Simulation summary

Calculations on ordered Cs3TeSe0.5S0.5 [P3, #143] (constrained to the Fr6Te2SeS lattice) with HSE06 hybrid DFT yield a theoretical E_gap of 2.53 eV.
With HSE06 hybrid DFT, we obtain for MoIr5 [Cmmm] (at 8 GPa) a theoretical E_gap of 0.00 eV.
Calculations on rubidium hexafluorobromate [R-3m, #166] with HSE06 hybrid DFT yield a theoretical minimum vertical band gap of 5.402 eV.
With B1WC, we obtain for CdLi2I4 [P-42m, #111] a theoretical minimum vertical band gap of 3.568 eV.
With DFT (PBEsol), we obtain for Zn4STe3 [P3m1] a single-crystal elastic constant C13 of 31.40 GPa, a single-crystal elastic constant C33 of 108.1 GPa, a single-crystal elastic constant C44 of 20.46 GPa, a ν_H of 0.304, a polycrystalline P-wave velocity of 3.984 km/s and a S-wave velocity of the polycrystalline material of 2.115 km/s.
With r2SCAN meta-GGA, we obtain for ordered Mg0.25Zn0.75O [P-43m, #215] an average κ_L at 300 K of 33.67 W/m·K and an isotropic average of the lattice thermal conductivity tensor at 300 K in the absence of isotopic disorder of 36.54 W/m·K.
Calculations on fluorite-type PtAl2 [Fm-3m] with MACE-MPA-0 (machine-learned potential) yield a minimum optical phonon frequency ω_min at the Γ point (imaginary modes negative) of 223.8 1/cm.
With HSE06 hybrid DFT, we obtain for CuZr2Sb3 [P-4m2] (remark: without LO-TO splitting) a maximum zone-center phonon frequency (no LO-TO splitting) of 210 1/cm.
Calculations on zinc silicon nitride [I-42d, #122] with r2SCAN meta-GGA yield a theoretical E_gap of 3.76 eV.
With DFT (PBEsol), we obtain for ordered Rb0.5K0.5Au2P [I-4, #82] (remark: without LO-TO splitting) a maximum zone-center phonon frequency (no LO-TO splitting) of 467 1/cm.
With r2SCAN+SOC, we obtain for Zr4AuInN2 [P-6m2] a V/N of 17.0 A^3/atom.
Calculations on Ba2TeI2 [R-3m, #166] with r2SCAN+rVV10 yield a minimum optical phonon frequency ω_min at the Γ point (imaginary modes negative) of 40.94 1/cm.
With r2SCAN meta-GGA, we obtain for Nb4TiTaSi4 [P4/m, #83] (ε_biax = +1% in the (001) plane, all other strains zero) a minimum optical phonon frequency ω_min at the Γ point (imaginary modes negative) of 103.3 1/cm.
Calculations on SrMg2TeO6 [R-3] (at 10 GPa) with r2SCAN meta-GGA yield a cell length a of 5.442 angstrom, a c lattice constant of 13.91 angstrom, a density of 5.026 g/cc, a nearest-neighbor distance averaged over all atoms of 1.966 angstrom, a min. Sr–1NN distance of 2.412 angstrom and a maximum first-shell bond length around strontium of 2.412 angstrom.
Calculations on ordered Sr0.5Ca0.5Br2 [P2/m, #10] with DFT-LDA yield a theoretical E_gap of 4.03 eV.
With DFT (PBEsol), we obtain for Ba2YAsO6 [Fm-3m] an ε_s of 20.1.